DFT results

Calculations on the aqueous oxidation of the Si-H bond of Si(SiH3)2F-H (a cluster model of silicon) by H2O2 with HF (3 further explicit waters, etchant at 1 mol/L, its parts already together, one-step oxidation) with PBE0-D3(BJ)/SMD//B3LYP-D4 (remark: this method missed its lab check) yield a Gibbs free energy of the reactant complex relative to the separated reactants at 25 °C of 23.0 kJ mol⁻¹, a Gibbs energy of activation Δ‡G from separate reactants (T = 25 °C, making Si–O and H–O, breaking Si–H and O–O, transferring 4 H) of 90.9 kJ mol⁻¹ and a Gibbs free energy of the product complex relative to the separated reactants at 25 °C of -424.8 kJ mol⁻¹.
Calculations on the aqueous reaction of NH<sub>3</sub> with Si(NH<sub>2</sub>)<sub>2</sub>(OH)–NHSiH<sub>3</sub> (a molecular model of silicon nitride) to cleave the Si–N linkage (extra explicit waters: 3, etchant: 1 M, mechanism: associative) with PBE0-D3(BJ)/SMD//B3LYP-D4 (remark: this method missed its lab check) yield a Gibbs free energy of the reactant complex relative to the separated reactants at 25 °C of 9.9 kJ mol⁻¹, a free energy of the Si–N bond-forming transition state TS1 relative to the isolated reactants at 25 °C of 51.2 kJ mol⁻¹, a Gibbs free energy of the first intermediate (adduct) relative to the separated reactants at 25 °C of 46.0 kJ mol⁻¹, a free energy of the hydrogen-transfer transition state TS2 with respect to the isolated reactants at 25 °C of 80.0 kJ mol⁻¹, a G(INT2, adduct) − G(separated reactants) at 25 °C of 83.1 kJ mol⁻¹ and a Gibbs energy of the third reaction intermediate (adduct) minus the summed Gibbs energies of the individual reactants at 25 °C of 69.7 kJ mol⁻¹.
Calculations on the rupture of the Hf–O linkage of Hf(OH)<sub>3</sub>–OSi(OH)<sub>3</sub> (a molecular model of hafnium silicate) on reaction with H<sub>3</sub>PO<sub>4</sub> in water (3 additional explicit H₂O, etchant at 1 mol L⁻¹, path starting with binding of the new group at the metal center) with LC-ωPBE-D3(BJ)/SMD//B3LYP-D4 (remark: this method missed its lab check; includes the metal's uptake of water; the metal may hold too few waters; forms with a further bridge, which can be much lower, were left out) yield a Gibbs free energy of the reactant complex relative to the separated reactants at 25 °C of -67.1 kJ mol⁻¹, a free energy of the Hf–O bond-forming transition state TS1 relative to the isolated reactants at 25 °C of -26.1 kJ mol⁻¹, a G<sub>rel</sub> of the 1st intermediate (intact bond, new metal-bound group other than H2O, T = 25 °C, referenced to separated reactants) of -88.3 kJ mol⁻¹, a Gibbs free energy of the second intermediate (bond intact, new non-water ligand on the metal) relative to the separated reactants at 25 °C of -62.8 kJ mol⁻¹, a ΔG(TS3, Hf–O cleavage) vs. separated reactants at 25 °C of -32.9 kJ mol⁻¹ and a Gibbs free energy of the product complex relative to the separated reactants at 25 °C of -57.7 kJ mol⁻¹.
With ωB97M-V/C-PCM//B3LYP-D4, we obtain for the aqueous cleavage of the Si-N bond of Si(OH)3-N(SiH3)2 (a cluster model of silicon nitride) by water (helped by H2SO4) (3 further explicit waters, etchant at 1 mol/L, its parts already together, associative path) (remark: this method missed its lab check) a Gibbs free energy of the reactant complex relative to the separated reactants at 25 °C of 10.8 kJ mol⁻¹, a free energy of the Si–O bond-forming transition state TS1 relative to the isolated reactants at 25 °C of 41.3 kJ mol⁻¹, a Gibbs free energy of the first intermediate (adduct) relative to the separated reactants at 25 °C of 30.1 kJ mol⁻¹, a free energy of the hydrogen-transfer transition state TS2 with respect to the isolated reactants at 25 °C of 47.1 kJ mol⁻¹, a G(INT2, adduct) − G(separated reactants) at 25 °C of 43.2 kJ mol⁻¹ and a ΔG(TS3, Si–N cleavage) vs. separated reactants at 25 °C of 42.6 kJ mol⁻¹.
Calculations on the aqueous GeH<sub>2</sub>(SiH<sub>3</sub>)-OH + H<sub>2</sub>O<sub>2</sub> reaction (Ge–O cleaved, etchant O–O bond preserved, SiGe cluster model) (extra explicit waters: 3, etchant: 1 M, mechanism: associative) with r2SCAN-D4/SMD//B3LYP-D4 (remark: this method missed its lab check) yield a Gibbs free energy of the reactant complex relative to the separated reactants at 25 °C of 13.8 kJ mol⁻¹, a first transition-state Gibbs energy referenced to infinitely separated reactants (germanium–oxygen bond formation and 2 hydrogen transfers, 25 °C) of 69.1 kJ mol⁻¹, a G<sub>rel</sub> of the intermediate (adduct, 25 °C, separated reactants as reference) of 68.7 kJ mol⁻¹, a free energy at 25 °C of the transition state TS2 for Ge–O cleavage with 2-fold H transfer relative to the reactants at infinite separation of 70.9 kJ mol⁻¹ and a Gibbs free energy of the product complex relative to the separated reactants at 25 °C of 14.6 kJ mol⁻¹.
Calculations on Si–Si bond oxidation in SiH<sub>2</sub>(OH)-SiH(SiH<sub>3</sub>)<sub>2</sub> (Si cluster model) by aqueous HO<sub>2</sub>⁻ (3 extra explicit H2O, [etchant] = 1 M, multistep oxidation pathway) with r2SCAN-D4/SMD//B3LYP-D4 (remark: this method missed its lab check) yield a Gibbs free energy of the reactant complex relative to the separated reactants at 25 °C of -16.4 kJ mol⁻¹, a free energy of the Si–O bond-forming transition state TS1 relative to the isolated reactants at 25 °C of 15.9 kJ mol⁻¹, a G<sub>rel</sub> of the intermediate (adduct, 25 °C, separated reactants as reference) of -7.2 kJ mol⁻¹, a ΔG(TS2) vs. separated reactants (Si–O formation, Si–Si and O–O scission, H transfer, 25 °C) of -19.1 kJ mol⁻¹ and a Gibbs free energy of the product complex relative to the separated reactants at 25 °C of -514.7 kJ mol⁻¹.
With LC-ωPBE-D3(BJ)/SMD//B3LYP-D4, we obtain for the oxidation of the Ge–H bond in the Ge cluster model GeH(GeH<sub>3</sub>)<sub>2</sub>-H by H<sub>2</sub>O<sub>2</sub> in aqueous solution (1 further explicit water, etchant at 1 mol/L, one-step oxidation) (remark: this method missed its lab check) a Gibbs free energy of the reactant complex relative to the separated reactants at 25 °C of 28.2 kJ mol⁻¹, a ΔG‡ relative to separated reactants (Ge-O and H-O forming, Ge-H and O-O breaking, 25 °C) of 187.6 kJ mol⁻¹ and a Gibbs free energy of the product complex relative to the separated reactants at 25 °C of -336.7 kJ mol⁻¹.
With r2SCAN-D4/SMD//B3LYP-D4, we obtain for the aqueous cleavage of the Si-O bond of Si(OSiH3)2(OH)-OH (a cluster model of SiO2) by F⁻ (3 further explicit waters, etchant at 1 mol/L, associative path) (remark: this method missed its lab check) a Gibbs free energy of the reactant complex relative to the separated reactants at 25 °C of 7.8 kJ mol⁻¹, a free energy of the Si–F bond-forming transition state TS1 relative to the isolated reactants at 25 °C of 30.9 kJ mol⁻¹, a G<sub>rel</sub> of the intermediate (adduct, 25 °C, separated reactants as reference) of 22.1 kJ mol⁻¹, a free energy at 25 °C of the transition state TS2 for Si–O cleavage with 2-fold H transfer relative to the reactants at infinite separation of 76.3 kJ mol⁻¹ and a Gibbs free energy of the product complex relative to the separated reactants at 25 °C of 18.3 kJ mol⁻¹.
With r2SCAN-D4/SMD//B3LYP-D4, we obtain for the hydrolytic cleavage in water of the silicon–chlorine bond on a halogen-etched silicon surface modeled as a Si(SiH<sub>3</sub>)<sub>3</sub>–Cl cluster (associative pathway in pure water, 3 extra explicit H2O) (remark: this method missed its lab check) a Gibbs free energy of the reactant complex relative to the separated reactants at 25 °C of 22.4 kJ mol⁻¹, a G<sub>rel</sub> of the intermediate (adduct, 25 °C, separated reactants as reference) of 22.6 kJ mol⁻¹, a Gibbs free energy of TS2 (Si–Cl bond cleavage with H transfer) relative to the separated reactants at 25 °C of 26.2 kJ mol⁻¹ and a Gibbs free energy of the product complex relative to the separated reactants at 25 °C of 0.5 kJ mol⁻¹.
With r2SCAN-D4/SMD//B3LYP-D4, we obtain for the aqueous-phase Ge–Ge cleavage reaction of Ge(GeH<sub>3</sub>)<sub>2</sub>F-GeH<sub>3</sub> (a cluster model for Ge) with F⁻ (extra explicit waters: 3, etchant: 1 M, mechanism: associative) (remark: this method missed its lab check) a Gibbs free energy of the reactant complex relative to the separated reactants at 25 °C of 31.5 kJ mol⁻¹, a Gibbs free energy of the first intermediate (adduct) relative to the separated reactants at 25 °C of 14.2 kJ mol⁻¹, a free energy of intermediate 2, with the bond cleaved and a new group on the centre, relative to the isolated reactants at 25 °C of 115.1 kJ mol⁻¹, a ΔG‡ for H transfer via TS3 measured from the separated reactants at 25 °C of 116.8 kJ mol⁻¹ and a Gibbs free energy of the product complex relative to the separated reactants at 25 °C of 25.9 kJ mol⁻¹.
With LC-ωPBE-D3(BJ)/SMD//B3LYP-D4, we obtain for the aqueous cleavage of the Si-O bond of Si(C3H7)(OH)2-OSiH3 (a cluster model of a low-k film or a silane's monolayer) by OH⁻ (extra explicit waters: 3, etchant: 1 M, mechanism: associative) (remark: this method missed its lab check) a Gibbs free energy of the reactant complex relative to the separated reactants at 25 °C of -8.1 kJ mol⁻¹, a free energy of the Si–O bond-forming transition state TS1 relative to the isolated reactants at 25 °C of 58.6 kJ mol⁻¹, a G<sub>rel</sub> of the intermediate (adduct, 25 °C, separated reactants as reference) of 40.7 kJ mol⁻¹, a ΔG‡(TS2) with respect to the separated reactants for Si–O bond scission at 25 °C of 48.3 kJ mol⁻¹ and a Gibbs free energy of the product complex relative to the separated reactants at 25 °C of -0.5 kJ mol⁻¹.
Calculations on the cleavage by aqueous HF of the Sn–N bond in a Sn(OH)<sub>3</sub>-NHSn(OH)<sub>3</sub> cluster modeling the oxidized surface of tin nitride (3 additional explicit H₂O, etchant at 1 mol L⁻¹, path starting with binding of the new group at the metal center) with LC-ωPBE-D3(BJ)/SMD//B3LYP-D4 (remark: this method missed its lab check; includes the metal's uptake of water; the metal may hold too few waters; forms with a further bridge, which can be much lower, were left out) yield a Gibbs free energy of the reactant complex relative to the separated reactants at 25 °C of -83.8 kJ mol⁻¹, a ΔG(separated reactants → TS1) at 25 °C for Sn–O cleavage with Sn–F formation and H transfer of -63.8 kJ mol⁻¹, a ΔG of the intermediate vs. separated reactants (bond intact, new ligand other than H2O on the metal, 25 °C) of -112.1 kJ mol⁻¹, a ΔG‡(TS2) with respect to the separated reactants for Sn–N bond scission at 25 °C of -54.7 kJ mol⁻¹ and a Gibbs free energy of the product complex relative to the separated reactants at 25 °C of -113.9 kJ mol⁻¹.
With PBE0-D3(BJ)/SMD//B3LYP-D4, we obtain for the aqueous cleavage of the Al-O bond of Al(OH)2(H2O)-OAl(OH)2(H2O) (a cluster model of Al2O3) by oxalic acid (3 additional explicit H₂O, etchant at 1 mol L⁻¹, path starting with binding of the new group at the metal center) (remark: this method missed its lab check; includes the metal's uptake of water; the metal may hold too few waters; forms with a further bridge, which can be much lower, were left out) a Gibbs free energy of the reactant complex relative to the separated reactants at 25 °C of -17.3 kJ mol⁻¹, a first transition-state Gibbs energy referenced to infinitely separated reactants (aluminum–oxygen bond formation and 2 hydrogen transfers, 25 °C) of -0.9 kJ mol⁻¹, a G<sub>rel</sub> of the 1st intermediate (intact bond, new metal-bound group other than H2O, T = 25 °C, referenced to separated reactants) of -44.8 kJ mol⁻¹, a Gibbs free energy of the second intermediate (bond intact, new non-water ligand on the metal) relative to the separated reactants at 25 °C of -104.3 kJ mol⁻¹, a ΔG(TS3, Al–O cleavage) vs. separated reactants at 25 °C of -30.9 kJ mol⁻¹ and a Gibbs free energy of the product complex relative to the separated reactants at 25 °C of -70.6 kJ mol⁻¹.
Calculations on the aqueous cleavage of the Si-O bond of Si(OH)2-O in the ring Si(OH)2O(SiH2O)4 (a cluster model of SiO2) by OH⁻ (extra explicit waters: 3, etchant: 1 M, mechanism: associative) with r2SCAN-D4/SMD//B3LYP-D4 (remark: this method missed its lab check) yield a Gibbs free energy of the reactant complex relative to the separated reactants at 25 °C of -31.3 kJ mol⁻¹, a free energy of TS1 (Si–O formation with H transfer) relative to the isolated reactants at 25 °C of 30.5 kJ mol⁻¹, a G<sub>rel</sub> of the intermediate (adduct, 25 °C, separated reactants as reference) of -4.2 kJ mol⁻¹, a ΔG‡(TS2) with respect to the separated reactants for Si–O bond scission at 25 °C of 18.6 kJ mol⁻¹ and a Gibbs free energy of the product complex relative to the separated reactants at 25 °C of -39.1 kJ mol⁻¹.
With ωB97M-V/C-PCM//B3LYP-D4, we obtain for the aqueous cleavage of the Si-N bond of Si(OH)3-NHSiH3 (a cluster model of silicon nitride) by HO2⁻ (keeping its O-O bond) (extra explicit waters: 3, etchant: 1 M, mechanism: associative) (remark: this method missed its lab check) a Gibbs free energy of the reactant complex relative to the separated reactants at 25 °C of -17.6 kJ mol⁻¹, a free energy of the Si–O bond-forming transition state TS1 relative to the isolated reactants at 25 °C of 26.4 kJ mol⁻¹, a Gibbs free energy of the first intermediate (adduct) relative to the separated reactants at 25 °C of -0.3 kJ mol⁻¹, a free energy of the hydrogen-transfer transition state TS2 with respect to the isolated reactants at 25 °C of 37.8 kJ mol⁻¹, a G(INT2, adduct) − G(separated reactants) at 25 °C of 20.2 kJ mol⁻¹ and a ΔG‡ for H transfer via TS3 measured from the separated reactants at 25 °C of 25.1 kJ mol⁻¹.
With ωB97M-V/SMD//B3LYP-D4, we obtain for the silicon-germanium bond oxidation reaction between HO<sub>2</sub>⁻(aq) and Si(OSiH<sub>3</sub>)<sub>3</sub>-GeH<sub>3</sub> (cluster representation of SiGe with its native oxide on top) (3 extra explicit H2O, [etchant] = 1 M, multistep oxidation pathway) (remark: this method missed its lab check) a Gibbs free energy of the reactant complex relative to the separated reactants at 25 °C of 23.8 kJ mol⁻¹, a G<sub>rel</sub> of the intermediate (adduct, 25 °C, separated reactants as reference) of -9.4 kJ mol⁻¹, a Gibbs free energy of TS2 (Ge–O bond formation, Si–Ge and O–O bond cleavage, H transfer) relative to the separated reactants at 25 °C of 30.6 kJ mol⁻¹ and a Gibbs free energy of the product complex relative to the separated reactants at 25 °C of -474.7 kJ mol⁻¹.
With PBE0-D3(BJ)/SMD//B3LYP-D4, we obtain for aqueous Ge-O scission with F⁻ as the etching species (GeCl<sub>2</sub>(OH)-OGeH<sub>3</sub> cluster for GeO<sub>2</sub>) (extra explicit waters: 3, etchant: 1 M, mechanism: associative) (remark: this method missed its lab check) a Gibbs free energy of the reactant complex relative to the separated reactants at 25 °C of 16.4 kJ mol⁻¹, a free energy of the Ge–F bond-forming transition state TS1 relative to the isolated reactants at 25 °C of 31.7 kJ mol⁻¹, a Gibbs free energy of the first intermediate (adduct) relative to the separated reactants at 25 °C of -0.8 kJ mol⁻¹, a ΔG‡(TS2) with respect to the separated reactants for Ge–O bond formation at 25 °C of 21.8 kJ mol⁻¹, a G(INT2, adduct) − G(separated reactants) at 25 °C of 15.4 kJ mol⁻¹ and a G(TS3, 3 H transfers) − ΣG(isolated reactants) at 25 °C of 36.7 kJ mol⁻¹.
With PBE0-D3(BJ)/SMD//B3LYP-D4, we obtain for the Si–N bond-breaking reaction between H<sub>2</sub>PO<sub>4</sub>⁻ and a cluster mimicking silicon nitride (Si(NH<sub>2</sub>)<sub>2</sub>F-NHSiH<sub>3</sub>) under aqueous conditions (extra explicit waters: 3, etchant: 1 M, mechanism: associative) (remark: this method missed its lab check) a Gibbs free energy of the reactant complex relative to the separated reactants at 25 °C of 6.9 kJ mol⁻¹, a free energy of TS1 (Si–O formation with H transfer) relative to the isolated reactants at 25 °C of 22.7 kJ mol⁻¹, a Gibbs free energy of the first intermediate (adduct) relative to the separated reactants at 25 °C of -33.0 kJ mol⁻¹, a free energy of the hydrogen-transfer transition state TS2 with respect to the isolated reactants at 25 °C of -7.4 kJ mol⁻¹ and a G(INT2, adduct) − G(separated reactants) at 25 °C of -14.9 kJ mol⁻¹.
With LC-ωPBE-D3(BJ)/SMD//B3LYP-D4, we obtain for the rupture of the Sn–O linkage of Sn(OH)<sub>3</sub>–OSi(OH)<sub>3</sub> (a molecular model of tin silicate) on reaction with H<sub>3</sub>PO<sub>4</sub> in water (3 additional explicit H₂O, etchant at 1 mol L⁻¹, path starting with binding of the new group at the metal center) (remark: this method missed its lab check; includes the metal's uptake of water; the metal may hold too few waters; forms with a further bridge, which can be much lower, were left out) a Gibbs free energy of the reactant complex relative to the separated reactants at 25 °C of -25.7 kJ mol⁻¹, a free energy of the Sn–O bond-forming transition state TS1 relative to the isolated reactants at 25 °C of -7.1 kJ mol⁻¹, a G<sub>rel</sub> of the 1st intermediate (intact bond, new metal-bound group other than H2O, T = 25 °C, referenced to separated reactants) of -70.6 kJ mol⁻¹, a ΔG‡ of TS2 (2 H transfers) measured from the separated reactants at 25 °C of -42.8 kJ mol⁻¹, a Gibbs free energy of the second intermediate (bond intact, new non-water ligand on the metal) relative to the separated reactants at 25 °C of -44.8 kJ mol⁻¹ and a Gibbs free energy of the product complex relative to the separated reactants at 25 °C of -51.2 kJ mol⁻¹.
With PBE0-D3(BJ)/SMD//B3LYP-D4, we obtain for the aqueous cleavage of the Ge-O bond of Ge(OH)3-OGe(OH)3 (a cluster model of GeO2) by HF with H3O⁺ (3 further explicit waters, etchant at 1 mol/L, its parts already together, associative path) (remark: this method missed its lab check) a Gibbs free energy of the reactant complex relative to the separated reactants at 25 °C of 15.5 kJ mol⁻¹, a free energy of the Ge–F bond-forming transition state TS1 relative to the isolated reactants at 25 °C of 32.6 kJ mol⁻¹, a Gibbs free energy of the first intermediate (adduct) relative to the separated reactants at 25 °C of 18.3 kJ mol⁻¹, a G(INT2, adduct) − G(separated reactants) at 25 °C of 11.3 kJ mol⁻¹, a ΔG(TS3, Ge–O cleavage) vs. separated reactants at 25 °C of 23.8 kJ mol⁻¹ and a Gibbs free energy of the product complex relative to the separated reactants at 25 °C of 15.9 kJ mol⁻¹.
Calculations on OH⁻-mediated Al–N bond scission in the AlN model cluster Al(OH)<sub>2</sub>(H<sub>2</sub>O)-NHAl(OH)<sub>2</sub>(H<sub>2</sub>O) in water (3 extra explicit H2O, [etchant] = 1 M, hydrolysis pathway) with PBE0-D3(BJ)/SMD//B3LYP-D4 (remark: this method missed its lab check; includes the metal's uptake of water; the metal may hold too few waters; forms with a further bridge, which can be much lower, were left out) yield a Gibbs free energy of the reactant complex relative to the separated reactants at 25 °C of -54.9 kJ mol⁻¹, a transition-state Gibbs energy with respect to the separated reactants (Al–N scission, 25 °C) of -2.7 kJ mol⁻¹ and a Gibbs free energy of the product complex relative to the separated reactants at 25 °C of -81.9 kJ mol⁻¹.
Calculations on Si nitride Si-N bond cleavage by F⁻ (Si(NHSiH<sub>3</sub>)<sub>2</sub>F-NHSiH<sub>3</sub> cluster, water as solvent) (extra explicit waters: 3, etchant: 1 M, mechanism: associative) with ωB97M-V/C-PCM//B3LYP-D4 (remark: this method missed its lab check) yield a Gibbs free energy of the reactant complex relative to the separated reactants at 25 °C of 26.3 kJ mol⁻¹, a free energy of TS1 (Si–O formation with H transfer) relative to the isolated reactants at 25 °C of 65.0 kJ mol⁻¹, a Gibbs free energy of the first intermediate (adduct) relative to the separated reactants at 25 °C of 37.6 kJ mol⁻¹, a ΔG‡ of TS2 (2 H transfers) measured from the separated reactants at 25 °C of 72.5 kJ mol⁻¹, a G(INT2, adduct) − G(separated reactants) at 25 °C of 36.5 kJ mol⁻¹ and a ΔG‡ for Si-F bond formation via TS3 measured from the separated reactants at 25 °C of 77.1 kJ mol⁻¹.
With r2SCAN-D4/SMD//B3LYP-D4, we obtain for neutral aqueous hydrolysis of Ga(OH)<sub>2</sub>(H<sub>2</sub>O)–AsH<sub>2</sub> (a cluster mimicking GaAs) at the Ga–As bond (neat H₂O, hydrolytic route, 4 added explicit H₂O) (remark: this method missed its lab check; includes the metal's uptake of water; the metal may hold too few waters) a Gibbs free energy of the reactant complex relative to the separated reactants at 25 °C of -18.3 kJ mol⁻¹, a Gibbs free energy of the first transition state (H transfer) relative to the separated reactants at 25 °C of 51.0 kJ mol⁻¹, a Gibbs energy of the reaction intermediate referenced to the infinitely separated reactants (bond still intact, nothing newly coordinated to the metal except water, 25 °C) of 25.3 kJ mol⁻¹ and a Gibbs free energy of the product complex relative to the separated reactants at 25 °C of -2.4 kJ mol⁻¹.
Calculations on the aqueous cleavage of the Si-C bond of Si(OSiH3)3-CH3 (a cluster model of a low-k organosilicate) by F⁻ with NH4⁺ (3 further explicit waters, etchant at 1 mol/L, its parts already together, direct path with no adduct) with ωB97M-V/SMD//B3LYP-D4 (remark: this method missed its lab check) yield a Gibbs free energy of the reactant complex relative to the separated reactants at 25 °C of 35.1 kJ mol⁻¹, a Gibbs energy of the transition state relative to the separated reactants (Si-F forms, Si-C breaks and H transfer, 25 °C) of 180.7 kJ/mol and a Gibbs free energy of the product complex relative to the separated reactants at 25 °C of -63.0 kJ mol⁻¹.
Calculations on Ge–H bond scission by OH⁻(aq) in the SiGe model cluster GeH(SiH<sub>3</sub>)F–H (extra explicit waters: 3, etchant: 1 M, mechanism: associative) with LC-ωPBE-D3(BJ)/SMD//B3LYP-D4 (remark: this method missed its lab check) yield a Gibbs free energy of the reactant complex relative to the separated reactants at 25 °C of 34.9 kJ mol⁻¹, a Gibbs free energy of the first intermediate (adduct) relative to the separated reactants at 25 °C of -4.8 kJ mol⁻¹, a free energy of intermediate 2, with the bond cleaved and a new group on the centre, relative to the isolated reactants at 25 °C of 96.8 kJ mol⁻¹ and a Gibbs free energy of the product complex relative to the separated reactants at 25 °C of -15.9 kJ mol⁻¹.
Calculations on the aqueous cleavage of the Si-O bond of SiF3-OSO2OH (a cluster model of SiO2 in sulfuric acid) by HF2⁻ (extra explicit waters: 3, etchant: 1 M, mechanism: associative) with ωB97M-V/C-PCM//B3LYP-D4 (remark: this method missed its lab check) yield a Gibbs free energy of the reactant complex relative to the separated reactants at 25 °C of -61.9 kJ mol⁻¹, a Gibbs free energy of the first intermediate (adduct) relative to the separated reactants at 25 °C of -94.8 kJ mol⁻¹, a ΔG‡(TS2) with respect to the separated reactants for Si–O bond formation at 25 °C of -74.9 kJ mol⁻¹, a G(INT2, adduct) − G(separated reactants) at 25 °C of -90.3 kJ mol⁻¹, a Gibbs free energy of the third transition state (Si–O cleavage with 2 H transfers) relative to the separated reactants at 25 °C of -82.6 kJ mol⁻¹ and a Gibbs free energy of the product complex relative to the separated reactants at 25 °C of -124.1 kJ mol⁻¹.
With ωB97M-V/SMD//B3LYP-D4, we obtain for neutral aqueous hydrolysis of Si(OH)<sub>3</sub>–OSiH<sub>3</sub> (a cluster mimicking SiO<sub>2</sub>) at the Si–O bond (associative pathway in pure water, 4 extra explicit H2O) (remark: this method missed its lab check) a Gibbs free energy of the reactant complex relative to the separated reactants at 25 °C of 12.2 kJ mol⁻¹, a first transition-state Gibbs energy referenced to infinitely separated reactants (silicon–oxygen bond formation and 2 hydrogen transfers, 25 °C) of 85.3 kJ mol⁻¹, a Gibbs free energy of the first intermediate (adduct) relative to the separated reactants at 25 °C of 82.6 kJ mol⁻¹, a G(INT2, adduct) − G(separated reactants) at 25 °C of 74.8 kJ mol⁻¹ and a Gibbs free energy of the product complex relative to the separated reactants at 25 °C of 27.1 kJ mol⁻¹.
With r2SCAN-D4/SMD//B3LYP-D4, we obtain for the neutral hydrolysis of the Si-O bond in the silicon oxynitride cluster model Si(NHSiH<sub>3</sub>)<sub>2</sub>(OH)-OSiH<sub>3</sub> in water (associative pathway in pure water, 3 extra explicit H2O) (remark: this method missed its lab check) a Gibbs free energy of the reactant complex relative to the separated reactants at 25 °C of 12.0 kJ mol⁻¹, a G<sub>rel</sub> of the intermediate (adduct, 25 °C, separated reactants as reference) of 71.8 kJ mol⁻¹ and a Gibbs free energy of the product complex relative to the separated reactants at 25 °C of 22.4 kJ mol⁻¹.
With ωB97M-V/C-PCM//B3LYP-D4, we obtain for the aqueous cleavage of the Si-O bond of Si(OH)-O at a bridgehead of the cage Si(OSiH2O)3SiH (a cluster model of SiO2) by acid hydrolysis with H3O⁺ (extra explicit waters: 3, etchant: 1 M, mechanism: associative) (remark: this method missed its lab check; probably too high, as the hydronium must stay beside the bond) a Gibbs free energy of the reactant complex relative to the separated reactants at 25 °C of 49.2 kJ mol⁻¹, a free energy of TS1 (Si–O formation with H transfer) relative to the isolated reactants at 25 °C of 94.0 kJ mol⁻¹, a Gibbs free energy of the first intermediate (adduct) relative to the separated reactants at 25 °C of 95.1 kJ mol⁻¹, a free energy of the hydrogen-transfer transition state TS2 with respect to the isolated reactants at 25 °C of 94.2 kJ mol⁻¹, a G(INT2, adduct) − G(separated reactants) at 25 °C of 84.8 kJ mol⁻¹ and a ΔG(TS3, Si–O cleavage + H transfer) vs. separated reactants at 25 °C of 95.7 kJ mol⁻¹.
With ωB97M-V/SMD//B3LYP-D4, we obtain for the breaking of the silicon-silicon bond in SiF<sub>3</sub>-SiH<sub>3</sub> (a molecular model of silicon) by the HF<sub>2</sub>⁻ ion in water (extra explicit waters: 3, etchant: 1 M, mechanism: associative) (remark: this method missed its lab check) a Gibbs free energy of the reactant complex relative to the separated reactants at 25 °C of 13.0 kJ mol⁻¹, a Gibbs free energy of the first intermediate (adduct) relative to the separated reactants at 25 °C of -15.1 kJ mol⁻¹, a Gibbs free energy ΔG at 25 °C of the second transition state, in which the Si–F bond forms and hydrogen is transferred, referenced to infinitely separated reactants of 2.5 kJ mol⁻¹, a G(INT2, adduct) − G(separated reactants) at 25 °C of -9.4 kJ mol⁻¹, a Gibbs energy of the third transition state relative to the separated reactants (Si-Si breaks and H transfer, 25 °C) of 43.2 kJ/mol and a Gibbs free energy of the product complex relative to the separated reactants at 25 °C of -161.1 kJ mol⁻¹.
Calculations on the aqueous cleavage of the Si-O bond of SiF3-OSiH3 (a cluster model of SiO2) by acid hydrolysis with H3O⁺ (3 further explicit waters, etchant at 1 mol/L, associative path) with LC-ωPBE-D3(BJ)/SMD//B3LYP-D4 (remark: this method missed its lab check; probably too high, as the hydronium must stay beside the bond) yield a Gibbs free energy of the reactant complex relative to the separated reactants at 25 °C of 35.1 kJ mol⁻¹, a free energy of TS1 (Si–O formation with H transfer) relative to the isolated reactants at 25 °C of 58.3 kJ mol⁻¹, a Gibbs free energy of the first intermediate (adduct) relative to the separated reactants at 25 °C of 51.4 kJ mol⁻¹, a free energy of the hydrogen-transfer transition state TS2 with respect to the isolated reactants at 25 °C of 64.8 kJ mol⁻¹, a G(INT2, adduct) − G(separated reactants) at 25 °C of 59.0 kJ mol⁻¹ and a ΔG‡ for H transfer via TS3 measured from the separated reactants at 25 °C of 58.6 kJ mol⁻¹.
With ωB97M-V/SMD//B3LYP-D4, we obtain for the aqueous cleavage of the Si-Si bond of SiH3-SiH3 (a cluster model of silicon) by water (helped by H3PO4) (microsolvated by 3 additional H2O, c(etchant) = 1 mol/L, direct path without an adduct) (remark: this method missed its lab check) a Gibbs free energy of the reactant complex relative to the separated reactants at 25 °C of 27.7 kJ mol⁻¹, a Gibbs free energy of TS1 (Si–O formation, Si–Si cleavage and H transfer) relative to the separated reactants at 25 °C of 143.2 kJ mol⁻¹, a free energy at 25 °C of the bond-cleaved intermediate with a new group on the centre, relative to the isolated reactants of 127.1 kJ mol⁻¹, a ΔG‡ of TS2 (3 H transfers) measured from the separated reactants at 25 °C of 137.1 kJ mol⁻¹ and a Gibbs free energy of the product complex relative to the separated reactants at 25 °C of -50.8 kJ mol⁻¹.